compound, space group, theory, remark, result
"Si(100) (Fd-3m)/BaO(100) (Fm-3m) heterointerface, fit 2", -, r2SCAN+rVV10 with HSE06 band edges, -, valence band discontinuity ΔEv (positive if higher in Si) 1.40 eV; conduction band discontinuity ΔEc (positive if higher in Si) -0.714 eV
molybdenum in copper at 550 K, -, DFT-r2SCAN, -, segregation free energy at grain boundaries (ΔF_seg) -0.449 eV; lowest site segregation energy ΔE_seg -0.563 eV; excess volume per solute atom 5.63 Å^3
Ta(111) (Im-3m) on top of AgScSe2(10-12) (P-3m1), -, r2SCAN+rVV10, -, shortest interatomic distance across the interface 2.51 angstrom; interfacial dipole -0.499 eV
W2C(010) (Pbcn) on top of BeS(110) (F-43m), -, r2SCAN+rVV10, -, shortest interatomic distance across the interface 1.75 angstrom
LuNiSb(110) (F-43m)/CuGaS2(110) (I-42d) heterointerface, -, r2SCAN+rVV10 with HSE06 band edges, -, valence band discontinuity ΔEv (positive if higher in LuNiSb) 1.06 eV; conduction band discontinuity ΔEc (positive if higher in LuNiSb) -0.778 eV
CaCd on amorphous Al2O3, -, DFT-r2SCAN, a learned potential made the glass; this method failed a lab check: effective work function on HfO₂, effective work function 3.33 eV
Mg2Si(111) (Fm-3m) on top of Si(111) (Fd-3m), -, r2SCAN+rVV10, -, shortest interatomic distance across the interface 2.52 angstrom
"CaZn2P2(10-11) (P-3m1) on top of KHoS2(10-11) (R-3m), fit 2", -, r2SCAN+rVV10, -, work of separation 0.676 J m⁻²; shortest interatomic distance across the interface 2.72 angstrom; interfacial dipole 0.657 eV
"Fd-3m Si(110) on Fm-3m K2Pt(110), fit 2", -, r2SCAN+rVV10 with HSE06 band edges, -, valence band discontinuity ΔEv (positive if higher in Si) 1.30 eV; conduction band discontinuity ΔEc (positive if higher in Si) 0.591 eV
GaSb(110) (F-43m) on top of ScNiSb(110) (F-43m), -, r2SCAN+rVV10, -, work of separation 2.06 J m⁻²; shortest interatomic distance across the interface 2.56 angstrom; interfacial dipole 0.141 eV
W(111) (Im-3m) on top of CaMg2Sb2(0001) (P-3m1), -, r2SCAN+rVV10, this method failed a lab check: work of separation, work of separation 2.73 J m⁻²
SnBaS3, No. 62, "HSE06 with spin-orbit coupling where it matters, over all directions", -, electron effective mass m* 0.71 m0
Sr2Ta2O7(010) (Cmcm)/SrTiN2(001) (P4/nmm) heterointerface, -, r2SCAN+rVV10 with HSE06 band edges, -, valence band discontinuity ΔEv (positive if higher in Sr2Ta2O7) -3.86 eV; conduction band discontinuity ΔEc (positive if higher in Sr2Ta2O7) -1.42 eV
ZnSe(110) (F-43m) on top of KMgH3(110) (Pm-3m), -, r2SCAN+rVV10, -, work of separation 0.980 J m⁻²; shortest interatomic distance across the interface 1.70 angstrom; interfacial dipole 1.69 eV
P6/mmm LaGa2(0001) on Pm-3m LaAlO3(110), -, r2SCAN+rVV10 with HSE06 band edges, this method failed a lab check: a barrier's change between two metals on one substrate, n-type barrier height 0.415 eV; p-type barrier height 4.45 eV
vertical CaI2/MoSi2N4 heterostructure of monolayers, -, HSE06 with r2SCAN's spin-orbit shift, -, theoretical band gap Eg of MoSi2N4 2.40 eV; theoretical band gap Eg of CaI2 4.65 eV